Calculated properties

KBiSn2F8 (space group P2/m)
functional: r2SCAN+rVV10
average QTAIM charge of K: 0.90 e
average QTAIM charge of Bi: 2.25 e
average QTAIM charge of Sn: 1.62 e
average QTAIM charge of F: -0.80 e